Calculated properties

With DD-r²SCAN, we obtain for a Sc_Hf-Vac_O pair in monoclinic hafnia (P2_1/c) (on the O site with 4 Hf neighbours at a mean 2.20 Å, net spin 0 μB at charge -1 and 1 μB at charge -2) (remark: the pair isn't bound at some charges; such values missed their lab check) a vertical absorption energy for exciting an electron from the defect at charge -2 to the conduction band of 1.31 eV.